Within DFT-PBEsol, intermetallic LaCuGa [Imm2, No. 44] is found to have a νH of 0.322, a longitudinal acoustic velocity (polycrystalline average) of 3.771 km s⁻¹, a transverse elastic wave velocity in the polycrystal of 1.932 km s⁻¹ and a Debye temperature ΘD from the average sound velocity of 235.7 K.

Within DFT-PBEsol, intermetallic NbPtGa [F-43m, No. 216] is found to have a νH of 0.327, a longitudinal acoustic velocity (polycrystalline average) of 5.037 km s⁻¹, a transverse elastic wave velocity in the polycrystal of 2.554 km s⁻¹ and a Debye temperature ΘD from the average sound velocity of 325.7 K.

intermetallic RuSn [Pm-3m, No. 221] was studied in PET-OMAD-S (machine-learned potential), where its νH equals 0.317, its longitudinal acoustic velocity (polycrystalline average) equals 4.925 km s⁻¹, its transverse elastic wave velocity in the polycrystal equals 2.548 km s⁻¹ and its Debye temperature ΘD from the average sound velocity equals 335.1 K.

Within DFT-PBEsol, intermetallic VMnIrPt [Pmmm, No. 47] (remark: doubtful) is found to have a νH of 0.226, a longitudinal acoustic velocity (polycrystalline average) of 5.628 km s⁻¹, a transverse elastic wave velocity in the polycrystal of 3.351 km s⁻¹ and a Debye temperature ΘD from the average sound velocity of 466.7 K.

Within DFT-PBEsol, Sr4In6O12Te [I-43m, No. 217] is found to have a νH of 0.419, a longitudinal acoustic velocity (polycrystalline average) of 4.251 km s⁻¹, a transverse elastic wave velocity in the polycrystal of 1.589 km s⁻¹ and a Debye temperature ΘD from the average sound velocity of 188.5 K.

Within DFT-PBEsol, AlNbO4 (aluminum niobium oxide) [F-43m, No. 216] is found to have a νH of 0.401, a longitudinal acoustic velocity (polycrystalline average) of 7.581 km s⁻¹, a transverse elastic wave velocity in the polycrystal of 3.081 km s⁻¹ and a Debye temperature ΘD from the average sound velocity of 361.6 K.

Cu7Ge (copper germanide) [Fm-3m, No. 225] was studied in hybrid DFT (HSE06), where its νH equals 0.315, its longitudinal acoustic velocity (polycrystalline average) equals 4.787 km s⁻¹, its transverse elastic wave velocity in the polycrystal equals 2.487 km s⁻¹ and its Debye temperature ΘD from the average sound velocity equals 358.8 K.

Within DFT-PBEsol, ordered W0.5Mo0.5Si [Imm2, No. 44] is found to have a νH of 0.285, a longitudinal acoustic velocity (polycrystalline average) of 6.235 km s⁻¹, a transverse elastic wave velocity in the polycrystal of 3.419 km s⁻¹ and a Debye temperature ΘD from the average sound velocity of 464.3 K.